Calculated properties

With HSE06, we obtain for Cd$_{4}$Pt$_{2}$InAl (P$\bar{6}$m2) a mean atomic volume of 19.5 A^3/atom.
With PBEsol, we obtain for Sr$_{2}$Fe$_{2}$OSe$_{2}$F$_{2}$ (I4/mmm) (at 4 GPa) a max. atomic spin moment m$_{s}$ of 2.856 μ_B.
With rVV10, we obtain for CaAuB (P$\bar{6}$m2) a mean atomic volume of 18.6 A^3/atom.
Calculations on BaSrCa$_{2}$O$_{2}$Te$_{2}$ (P3m1) with PBEsol yield a frequency of the lowest Γ-point optical mode (negative values denote imaginary frequencies) of 45.98 1/cm, an average ε$_{∞}$ of 4.834 and a zero-frequency electronic refractive index (directional average) of 2.199.
With MACE-MPA-0 (machine-learned potential), we obtain for YNiB2 (Amm2) (remark: without LO-TO splitting) a highest phonon wavenumber at q = 0 (without LO–TO splitting) of 903 1/cm.
Calculations on Zn$_{3}$CdSSe$_{2}$Te (P1) with PBEsol yield a calculated E$_{g}$ (direct) of 0.948 eV.
Calculations on IrRh (R$\bar{3}$m) with PBEsol yield a Debye temperature from elastic wave velocities of 474.9 K.
With r2SCAN, we obtain for Cu (Fm-3m) (+1% uniaxial strain along [110]) a density of electronic states g(E) within roughly 0.2 eV on either side of the Fermi level of 0.286 states/eV per atom, an average electron speed at the Fermi level of 11.38 10⁵ m/s, a directionally averaged bare plasma frequency of 9.231 eV, an orientationally averaged ρλ figure of merit of 6.603 10⁻¹⁶ Ω m², an energy difference ΔE with respect to the unstrained lattice of 0.568 meV atom⁻¹ and a σ (uniaxial, tension positive) of 1.493 GPa. Measurements on unstrained Cu (Fm-3m) find a plasma energy of 8.76 eV (Drude fit to optical data).
Calculations on V$_{6}$MoRh (Cmmm) with HSE06 yield a ΔH$_{f}$ of -0.27 eV per atom.
Calculations on In$_{3}$GaAl$_{2}$As$_{6}$ (P3m1) with PET-MAD-S 1.6+D3(BJ) (machine-learned potential) yield a bulk modulus of 63 GPa.
Calculations on MgLuScIn (F$\bar{4}$3m) (on the lattice of MgLaScIn) with AM05 yield a density of electronic states g(E) within roughly 0.2 eV on either side of the Fermi level of 0.841 states/eV per atom and an average electron speed at the Fermi level of 3.119 10⁵ m/s.
Calculations on ZrHf3CN3 (Amm2) with PET-OMAD-S (machine-learned potential) yield a ΔH$_{f}$ of -1.76 eV per atom.
With HSE06, we obtain for Ge$_{2}$SiC (P3m1) (remark: without LO-TO splitting) a highest phonon wavenumber at q = 0 (without LO–TO splitting) of 764 1/cm.
With HSEsol, we obtain for Zr$_{3}$Li$_{3}$Cu$_{2}$ (P$\bar{6}$2m) a mean atomic volume of 18.2 A^3/atom.
Calculations on BaCuAuF$_{6}$ (C2) with r²SCAN-L (remark: doubtful: the run may have ended in a false, metastable or unconverged electronic or spin state) yield a calculated E$_{gap}$ of 0.00 eV.
Calculations on Ti$_{2}$As (I4/mmm) with r2SCAN yield a mean atomic volume of 15.9 A^3/atom.
With r2SCAN, we obtain for AgGa$_{3}$P$_{2}$Se$_{2}$ (P$\bar{4}$m2) a theoretical density of 4.956 g cm⁻³, a mean NN distance of 2.416 Å, a cell parameter a of 3.894 Å, a c of 11.86 Å and an average Ga-site bond length (4 nearest neighbors) of 2.387 Å.
Calculations on Hf$_{2}$NbCN$_{2}$ (I4mm) with HSE06 yield a density of electronic states g(E) within roughly 0.2 eV on either side of the Fermi level of 0.252 states/eV per atom.
Calculations on PtAu$_{3}$ (P4/mmm) (on the lattice of NiAu3) with HSE12s yield a density of electronic states g(E) within roughly 0.2 eV on either side of the Fermi level of 0.244 states/eV per atom and an average electron speed at the Fermi level of 11.19 10⁵ m/s.
Calculations on ScPdCu (Cmcm) with N12 yield a density of electronic states g(E) within roughly 0.2 eV on either side of the Fermi level of 0.719 states/eV per atom.
With r2SCAN, we obtain for MgB$_{2}$C$_{2}$ (Pnnm) (at 15 GPa) a calculated E$_{gap}$ of 1.14 eV.
With revTPSS, we obtain for HfGeO4 (I-4m2) a CBM effective mass of 0.48 m₀.
Calculations on Cu2TiCl6 (R3) (on the lattice of Cu2SnCl6) with rVV10 yield a frequency of the lowest Γ-point optical mode (negative values denote imaginary frequencies) of 57.38 1/cm.
Calculations on InGaN2 (P-4m2) (at 10 GPa) with r2SCAN yield a ΔV/V of -5.275 %.
Calculations on Rh$_{4}$IrAl$_{5}$ (P4/mmm) with PBEsol yield a calculated E$_{gap}$ of 0.00 eV.
Calculations on Sr$_{4}$Sb$_{2}$O (I4mm) (+2.4% biaxial strain in the (001) plane, other dimensions held) with PBEsol (remark: doubtful) yield a static ε$_{r}$ of 27.3.
Calculations on In$_{2}$Se (indium(I) selenide) (R$\bar{3}$m) with r2SCAN yield a mean atomic volume of 27.5 A^3/atom.
With HSE06, we obtain for hexagonal antiperovskite Ba$_{3}$NBi a calculated E$_{gap}$ of 1.47 eV.
With HISS, we obtain for Hf$_{3}$MoC$_{2}$Si$_{2}$ (P3m1) a density of electronic states g(E) within roughly 0.2 eV on either side of the Fermi level of 0.251 states/eV per atom.
Calculations on KYTe$_{2}$ (R$\bar{3}$m) with DD-r²SCANH yield a calculated E$_{gap}$ of 2.54 eV.
Calculations on W$_{3}$MoS$_{2}$Se$_{6}$ (P3m1) (-0.75% biaxial strain in the (0001) plane) with PET-OMat-S+D3(BJ) (machine-learned potential) (remark: without LO-TO splitting) yield a highest phonon wavenumber at q = 0 (without LO–TO splitting) of 420 1/cm.
Calculations on Nb$_{2}$Co$_{3}$Al (Cmmm) with r2SCAN yield a density of electronic states g(E) within roughly 0.2 eV on either side of the Fermi level of 0.926 states/eV per atom.